First-principles data

- La3AgAl3Ge2 (space group P31m), neutral interstitial Al (Al_i), 27-atom cell, chemical potentials of the pure elements: r²SCAN defect formation enthalpy ΔHf 2.48 eV
- YCu3Se3 (space group R-3), Mg incorporated on the Cu sublattice (Mg_Cu), 1 in every 12 substituted: PBEsol energy of substitution -0.13 eV
- Cs2RbFeF6 (space group Fm-3m), (110) surface, 6.5 Å film: r²SCAN ionization potential (IP) 5.65 eV
- MgCu2In (space group Fm-3m), (110) surface, 8.9 Å film: HSE06 (remark: doubtful) near-Fermi-level density of states (DOS, window half-width ≈ 0.2 eV) 0.261 states/eV per atom